compound & symmetry & case & functional & magnetic moment [μ_B/atom] \\
\hline
Pu$_2$BiSb & P4/mmm, no. 123 & - & HSE06 & 2.52 \\
TiNbO$_4$ & Pmma, no. 51 & - & N12 & 0.08 \\
MnFeSn$_4$(1 0 0) surface & I422, no. 97 & 12.9 Å thick layer & HISS & 0.98 \\
Co$_8$Pt$_3$(1 0 0) surface & C2/m, no. 12 & 7.8 Å thick layer & r²SCAN & 1.58 \\